Calculated properties

We ran a mean-field microkinetic model on rev-vdW-DF2 (worse than guessing on published processes) on Ir deposition on an Ir(111) substrate by thermal ALD with sequential exposures to IrCl(CO)3 and then Si2H6 (doses: 10 Pa for 2 s then 100 Pa for 10 s, with 5 s purges) (remark: this model missed its lab check; the model has no sink for the precursor's carbon, so any that stays limits growth; some by-products' volatility is assumed; by-products leave only because the model's crowding weakens their binding; unlimited, CVD-like growth from an endless supply of gas) and found that its net Ir growth per cycle (200 °C) is 43 atoms/nm², its net Ir growth per cycle (300 °C) is 87 atoms/nm² and its net Ir growth per cycle (400 °C) is 2300 atoms/nm².